First-principles data

Q: What does PBE+D3(BJ) give for a 2D form of PbZnTe2 in P6_3mc (1-layer slab) (remark: doubtful)?
A: The IP is 5.40 eV.

Task: estimate the MACE-MPA-0 (machine-learned potential) result for Si2GeO6 in C222 (remark: doubtful: the cell and its end members may not have kept one structure).
Answer: mixing enthalpy with respect to P6222 SiO2 and P6222 GeO2 4.014 meV per atom

Q: What does PBE give for the (110) surface of inverse Heusler Mn2RuSi in F-43m (8.1 Å film) (remark: doubtful)?
A: The density of states N(E) averaged over approximately E_F ± 0.2 eV is 0.885 states/eV per atom, the spin polarization near the Fermi level is 17.44 % and the largest local spin magnetic moment μ_spin is 2.864 μ_B.

Task: estimate the PW91 result for In3P2As in P3m1.
Answer: calculated lowest direct bandgap 0.191 eV

Task: estimate the EAM (force field) result for the (101) face of Ta2Co in I4/mcm (9.5 Å thick film).
Answer: surface energy σ 2.28 J m⁻²

Q: What does r2SCAN give for S substituting for C (site 2 of 2) in Hf4C3N in R-3m (1 in 12) (remark: doubtful)?
A: The substitution energy E_sub is 0.30 eV.

Q: What does r2SCAN give for the (10-10) face of hcp ruthenium in P6_3/mmc (14.0 Å thick film)?
A: The work function is 4.78 eV.
Measurements on it find a work function of 4.6 eV (single crystal, (10-10) face, recommended from several methods).

Task: estimate the BLYP result for CuAlHfTiO6 in R3.
Answer: cell volume per atom 11.0 Å3/atom

Task: estimate the PBEsol result for the (001) face of baddeleyite-type titanium dioxide in P2_1/c (9.9 Å thick film).
Answer: electron affinity (EA) 4.93 eV
Experimentally, TiO2 (rutile, P42/mnm) has an electron affinity of 4 eV.

Q: What does PET-MAD-S 1.6 (machine-learned potential) give for ordered Ga0.2Al0.8P0.6As0.4 in Imm2 (remark: without LO-TO splitting)?
A: The highest optical phonon frequency at Γ is 441 cm^-1.

Task: estimate the r2SCAN result for a (110) film of NbO (about 8 Å thick, with Sb for the outermost Nb).
Answer: density of states N(E) averaged over approximately E_F ± 0.2 eV 0.310 states/eV per atom

Task: estimate the PBEsol result for the (110) face of CsCl-type PdIn (9.2 Å thick film).
Answer: work function 4.57 eV